Simulation summary

- H-passivated Si(100)-2×1 with each dimer atom bonded to one H, reaction butanal → C4H8O(H)* (in which the surface's Si-H bond parts, with what it took from the surface in brackets), 1.18 nm² cell: optB88-vdW//r2SCAN+rVV10 (remark: r2SCAN+rVV10 missed its lab check on barriers) E_TS − E_IS, with the adsorbed state as initial state (IS) 1.20 eV, TS energy relative to separated reactants 0.74 eV
- orthorhombic N5Ta3, Co interstitial, in the growth that favours it most, with chemical potentials relative to the elements of 0 eV for Co: r2SCAN with HSE06 band edges (remark: a lower state may be missing; not checked against measurements) formation energy (charge +4, Fermi level at VBM) -2.60 eV, formation energy (charge +3, Fermi level at VBM) -2.42 eV, formation energy (charge +2, Fermi level at VBM) -2.00 eV, formation energy (charge +1, Fermi level at VBM) -0.91 eV, formation energy (charge 0, Fermi level at VBM) 1.25 eV, formation energy (charge -1, Fermi level at VBM) 3.75 eV
- polar orthorhombic (Pca21) ZrO2 with Sc on 6.25% of the cation sites and compensating vacancies on 1.56% of the O sites, (001) film at -1% biaxial strain, one quasi-random Zr30Sc2O63 cell, uniform polarization reversal through the tetragonal structure: PBEsol (remark: the same calculation in r2SCAN+rVV10 missed its lab check; real films switch at far lower fields) forward intrinsic coercive field (maximum-slope estimate from the switching path) 8.2 MV/cm, E_c,int from the path's maximum slope, backward direction 7.7 MV/cm
- gas-phase reaction MoCp(CO)2(NO) → MoCp(CO)2 + NO: a collision-limit estimate on ωB97M-V//PBE0-D3(BJ) with Lindemann falloff (remark: not checked against measurements; unsure, as CCSD(T) disagrees; a ground state's spin is unsure) log10(k_max / s⁻¹) at 300 °C in 100 Pa N2, with k_max an upper bound on the rate constant -8.6
- cubic O3Sc2, Mg replacing Sc, on the 24d site with 6 O neighbours at a mean 2.12 Å: DD-RSH-CAM (remark: the host's gap may be too wide; this method missed its lab check) transition level ε(3+/+) measured from the VBM 0.98 eV, transition level ε(3+/+) measured down from the CBM 6.30 eV, transition level ε(+/−) measured from the VBM 1.92 eV, transition level ε(+/−) measured down from the CBM 5.35 eV
- the aqueous cleavage of the Si-Ge bond of Si(GeH3)3-GeH3 (a cluster model of SiGe) by HF2⁻, 3 further explicit waters, etchant at 1 mol/L, associative path: ωB97M-V/C-PCM//B3LYP-D4 (remark: this method missed its lab check; in ωB97M-V/SMD it lies below a neighboring minimum, so is no barrier from that side) ΔG‡ for H transfer via TS3 measured from the separated reactants at 25 °C 95.1 kJ/mol
- pair of neutral N and Zr atoms in vacuum, lowest electronic state found, relative to the separate atoms: scalar-relativistic CCSD(T) (remark: not checked against measurements) E_int at R = 0.7 Å 202.5 eV, E_int at R = 0.9 Å 65.31 eV, E_int at R = 1 Å 35.15 eV, E_int at R = 1.1 Å 17.59 eV, E_int at R = 1.2 Å 7.227 eV, E_int at R = 1.3 Å 1.050 eV
- cubic BN, antisite B on the N sublattice, charge +2: r²SCAN (remark: such values missed their lab check) N 1s BE(defective) − BE(pristine), initial state only, 2-atom mean for the lower-valued of 2 kinds of site at 2.4 Å from the defect centre 1.40 eV, N 1s BE(defective) − BE(pristine), initial state only, 2-atom mean for the higher-valued of 2 kinds of site at 2.4 Å from the defect centre 1.52 eV, N 1s binding-energy shift from the defect-free crystal in the initial-state approximation (average of 2 atoms 2.5 Å from the defect center) 1.84 eV, N 1s binding-energy shift from the defect-free crystal in the initial-state approximation (average of 2 atoms 2.6 Å from the defect center) 1.13 eV, N 1s binding-energy shift from the defect-free crystal in the initial-state approximation (average of 4 atoms 2.7 Å from the defect center) 1.70 eV
- an isolated pair of neutral Cl and Y atoms, lowest electronic state found, relative to the separate atoms: scalar-relativistic CCSD(T) (remark: not checked against measurements) E_int at R = 0.7 Å 449.7 eV, E_int at R = 0.8 Å 294.7 eV, E_int at R = 0.9 Å 194.7 eV, E_int at R = 1 Å 128.2 eV, E_int at R = 1.2 Å 56.99 eV, E_int at R = 1.3 Å 37.89 eV
- prereaction complex for gas-phase formation of W(CH3O)Cl4 and HCl from WCl5 and CH3OH by protonolysis, doublet: ωB97X-D3(BJ) r(W–Cl) of the scissile bond 2.33 Å, Mayer bond order for the tungsten–chlorine bond that undergoes cleavage in the reaction 1.01, r(H–O) of the scissile bond 0.97 Å, Mayer bond order for the hydrogen–oxygen bond that undergoes cleavage in the reaction 0.92, W–O distance (bond formed in the reaction) 2.21 Å, W-O Mayer bond order (bond formed by the reaction) 0.39
- the gas-phase reaction SnH2(py) → SnH2 + pyridine, py: pyridine: a collision-limit estimate on ωB97M-V//PBE0-D3(BJ) (remark: not checked against measurements) upper limit of log10 k∞ (k∞ in s⁻¹) at 200 °C 6.7, upper limit of log10 k∞ (k∞ in s⁻¹) at 300 °C 8.5, upper limit of log10 k∞ (k∞ in s⁻¹) at 400 °C 9.7
- HfO2 (Pca21), Nb on Hf's site: HSE06 (remark: a further charge may be stable; this method missed its lab check) upper limit of the stable charge-state range 1 e
- Si substituting for Mo at the (114)[1-10] symmetric tilt grain boundary in C11b MoSi2, substituting on the most open Mo site, one antisite atom per 0.81 nm²: r²SCAN (remark: not checked against measurements) segregation energy relative to a substitutional site in bulk MoSi2 (negative = favorable segregation) -2.78 eV
- amorphous phase of In-Ga-Zn-O with 1:2:1 cation stoichiometry, O atom (bonded to 1 In, 1 Ga and 1 Zn; 3.54 Å from the defect) at interstitial H (charge +1; as a hydroxyl; nearest metals Zn at 2.5 Å, Zn at 2.5 Å, Zn at 2.5 Å, Ga at 3.2 Å and Ga at 3.2 Å): r²SCAN (remark: not checked against measurements; a learned potential made the glass; without the cell's charged background, about 0.2 eV higher per unit of positive charge; with the core hole its sign may differ) initial-state O 1s binding energy relative to the average for oxygen in the defect-free film 0.22 eV, initial-state contribution to the O 1s binding energy shift, referenced to the same atom with no defect present 0.09 eV
- gas-phase reaction Ir(C5Me5)(chd) → Ir(C5Me5) + chd, chd: 1,3-cyclohexadiene: PBE0-D3(BJ) shortest Ir-C separation between the reactant's central atom and its leaving ligand 2.109 Å, largest Ir-C separation between the centre and the leaving ligand in the reactant 2.123 Å, total Wiberg-Mayer bond order to the leaving ligand 1.92, sum of Bader atomic charges over the leaving ligand in the reactant -0.36 e, unrelaxed electronic dissociation energy 704 kJ/mol
- surface step AlH2(N(CH3)3)* → AlH2* + N(CH3)3* on the Al/Sc-terminated Al3Sc(111) surface: rev-vdW-DF2 (remark: this method puts whole depositions too far uphill) reaction energy for separately adsorbed reactants and products 0.05 eV